First-principles data

At the r2SCAN+rVV10 level, a gain peak (mostly the O-H stretch of weakly hydrogen-bonded OH bonded to Si; the 3rd highest in wavenumber of 3 such) in the infrared difference spectrum (after less before, reacting groups only, field normal to the surface, 20 cm-1 line width) of the step O-H* + MoOCl4 → O-MoOCl3* + HCl on α-cristobalite SiO2(101) with 4.9 single silanols per nm² (1.6 nm² cell) (remark: such values missed their lab check in r2SCAN+rVV10; the product may have lower forms) shows a harmonic wavenumber of 3729 cm-1.

According to r2SCAN+rVV10, the band of the Si-H stretch of SiH bonded to three Si (2 modes per cell) at the reacting site before the step O-H* + O-MoO2Cl* → (O)2MoO2* + HCl (earlier: MoO2Cl2 binds at O-H and loses Cl as HCl) on Si(100)-(2×1), with one OH and one H on each dimer, and every OH on the same side of the row (1.2 nm² cell) has a harmonic wavenumber (intensity-weighted mean) of 2158 cm-1, an anharmonic wavenumber (Morse estimate) of 2079 cm-1 and a harmonic wavenumber with D in place of H of 1552 cm-1.

At the HSE06 at r2SCAN's lattice level, the N_{O}-Ti_{Ga} associate in beta-gallium oxide (C2/m, no. 12) (charge 0, at a 3-fold site of O and a 6-fold site of Ga, Cs symmetry, local vibrational mode: the only one, mainly a stretch of Ti-N) (remark: its lab check passed, but had no case like this) shows a harmonic wavenumber of 935 cm-1.

At the r2SCAN level, the Be_{In}-P_{In} associate in InP (indium phosphide) (charge 0, Cs symmetry, local vibrational mode: the 9th highest of 13 found about its light atoms, in a phonon gap) (remark: its lab check passed, but had no case like this; further local modes may be missing) shows a harmonic wavenumber of 249 cm-1.

At the rev-vdW-DF2 level, the band of the symmetric C-H stretch of CH3 bonded to C (mixed with the antisymmetric C-H stretch of CH2 bonded to two C; one mode per cell) at the reacting site after the step O-H* + Ru(EtCp)2 → O-Ru(EtCp)* + EtCpH on hydroxylated (0001) surface of α-Al2O3 at a bridging OH coverage of 15.3 nm⁻² (1.4 nm² cell) (remark: such values missed their lab check in r2SCAN+rVV10; the product may have lower forms) shows a harmonic wavenumber of 2931 cm-1.

According to r2SCAN+rVV10, the band of the O-H stretch of hydrogen-bonded OH bonded to two Hf (one mode per cell) at the reacting site after the step O-H* + SiH3(NSi2H6) → O-SiH3* + disilazane on OH-covered monoclinic HfO2(-111) (2.3 terminal OH nm⁻², 2.3 bridging OH nm⁻²) (1.3 nm² cell) (remark: such values missed their lab check in r2SCAN+rVV10; the product may have lower forms) has a harmonic wavenumber of 3231 cm-1 and a harmonic wavenumber with D in place of H of 2356 cm-1.

At the PBEsol level, the band of the antisymmetric C-H stretch of CH3 bonded to N (the higher in wavenumber of 2 such; 5 modes per cell) at the reacting site after the step O-H* + Hf(NMe2)4 → O-Hf(NMe2)3* + HNMe2 on AlN(10-10) with 1 ML OH atop surface Al and 1 ML H atop surface N (one per site) (0.9 nm² cell) (remark: the product may have lower forms) shows a harmonic wavenumber (intensity-weighted mean) of 2984 cm-1.

At the r2SCAN level, P on Te's site next to P on Te's site in zinc-blende CdTe (F-43m) (charge +1, C2v symmetry, local vibrational mode: the 2nd highest of 5, shared by the defect's P and P) shows a harmonic wavenumber of 306 cm-1 and a harmonic wavenumber (64-site cell, one k-point) of 307 cm-1.